Crystal  Symmetry  Case  Method  Result
Ba2LuHfHO5  #123  -  HSEsol  formation energy -3.06 eV/atom
eta-carbide-type Ti4Ir2O(111) slab  -  another cut  r²SCAN  E_surf 2.30 J/m2
BeSn3O7  P63  -  r²SCAN  net spin moment 0.00 Bohr magnetons per atom
β-Y2Si2O7  C2/m  (110) surface, slab: large  the study of adsorption in HSE06+D4 (starting from r²SCAN's structures)  OH adsorption energy (HSE06+D4) 1.72 eV
LiCuZnGeS4  #82  -  r²SCAN  volume 19.2 Å³/atom
Be2GeO4  P-1  -  r²SCAN  modulus of rigidity (G) 85 GPa; elastic modulus 219 GPa
B2SO6(001) slab  #14  -  r²SCAN+rVV10  E_surf 0.22 J/m2
K2MoO3(SO4)  Cc  -  r²SCAN  formation energy -2.02 eV/atom
Ca2ThBrF5(0001) slab  #166  -  r²SCAN+rVV10  E_surf 0.12 J/m2
La2Pd2O7(211) slab  #227  -  r²SCAN  work function 4.96 eV
Ra3Ge2Si2Se  #46  -  r²SCAN+rVV10  calculated bandgap energy 1.01 eV
Tb5ZrN6  C2/m  -  r²SCAN  modulus of rigidity (G) 137 GPa; elastic modulus 331 GPa
ZnCoS2(110) slab  #122  slab: large  the study of adsorption in HSE06 (starting from r²SCAN+rVV10's structures)  CO adsorption energy (HSE06) -0.73 eV
Zn2AlSbSe2  #44  -  G0W0@r²SCAN (with r²SCAN's spin-orbit coupling added)  calculated direct QP gap (G₀W₀+SOC) 1.89 eV; lowest direct bandgap relative to the fundamental bandgap (one-shot GW with spin-orbit interaction) 0.00 eV
Ba3UO6(01-12) slab  #148  -  r²SCAN+rVV10  E_surf 0.78 J/m2
Hf3Pt4  #148  -  r²SCAN  density 17.57 g/cm3; energy above the convex hull of competing phases 31 meV atom⁻¹; crystal binding energy relative to isolated atoms 7.15 eV/atom; DOS at the Fermi level 0.48 per eV per atom